- TlRe6Se8Cl3 in P-1: r²SCAN electron effective mass 7.50 m_0
- AlAg4Y3S8 in C2/m: r²SCAN+rVV10 energy offset between the first and second valence bands 0.04 eV
- Tl3Mn2SnBr9 in P-3m1: r²SCAN+U+rVV10 electron effective mass 0.36 m_0
- PtPbTeO6 in P-31c: r²SCAN E_hull 0.0 meV/atom, cohesion energy 4.13 eV/atom, mass density 8.02 g/cm3, spin-orbit-corrected formation energy per atom -1.006 eV/atom
- ZnRh2Fe in P4/mmm: r²SCAN lightness in the CIE L*a*b* color space 81, CIE a* -3, CIELAB b* -2, chroma C* 4
- SrYAgTe3 in P21/m: r²SCAN+rVV10 zz component of the Y electric-field-gradient tensor in its principal axis system -1.82 ×10²¹ V/m², yttrium electric field gradient (EFG) asymmetry parameter 0.44
- ScLiPo2 in P-3m1: r²SCAN+rVV10 E_f -1.11 eV/atom
- Mg14NiGa in Amm2: r²SCAN Ni 3d partial density of states at the Fermi level per eV per Ni atom 0.46, Ga 4s partial density of states at the Fermi level per eV per Ga atom 0.11, Ga 4p partial density of states at the Fermi level per eV per Ga atom 0.39